DFT results

rhombohedral CsVF₃ [R-3m] was studied in r²SCAN, where its energy of formation equals -3.07 eV per atom.

Within r²SCAN, triclinic Cs₃MoO₃ [P-1] is found to have an energy of formation of -1.65 eV per atom.